Simulation summary

Calculations on a lutetium-on-hafnium substitution next to an interstitial copper atom in m-hafnia (charge +1, spin 1/2, about C1 symmetry, nucleus: O with 1 Cu at 1.91 Å, 2 Hf at 2.11 to 2.18 Å and 1 Lu at 2.25 Å, 1.91 Å from the atom with the most spin) with PBEsol on HSE06 geometries yield an isotropic hyperfine parameter a for ¹⁷O of -33.6 MHz, an electron–nuclear dipolar coupling constant T for ¹⁷O (A∥ = A$_{iso}$ + 2T) of -18.8 MHz, a ¹⁷O NQCC of -4.07 MHz and a ∫(ρ↑ − ρ↓) dV over the atom's Voronoi cell of 0.114 electrons.